Crystal  Symmetry  Case  Theory  Result
trigonal HfNbInC  #164  -  SevenNet-0 (machine-learned potential)  C44 36.72 GPa; ν_VRH 0.353; aggregate compressional wave velocity V_P 4.447 km/s; polycrystalline shear wave velocity 2.121 km/s; θ_D^el 276.0 K
Sc3SiN  P4/mbm  (100) surface, 12.1 Å film  BEEF-vdW  E_vac − E_F 2.8 eV